Compound	Symmetry	Case	Theory	Remark	Ordinary Hall coefficient for B ∥ a and ωcτ ≪ 1 at 295 K (RH < 0 for electrons) [×10⁻¹⁰ m³/C]	Ordinary weak-field Hall coefficient at 295 K with the field along the c axis (negative for electron-like carriers) [×10⁻¹⁰ m³/C]	Ordinary RH at 295 K (low-field limit, directional average, negative if electron-like) [×10⁻¹⁰ m³/C]
Ta4N5	No. 87	r2SCAN structure	r2SCAN with spin–orbit coupling + Boltzmann transport with a constant mean free path	the same calculation in r2SCAN missed its lab check; so anisotropic that a polycrystal's value can lie far from the mean	-2.39	-14.0	-6.25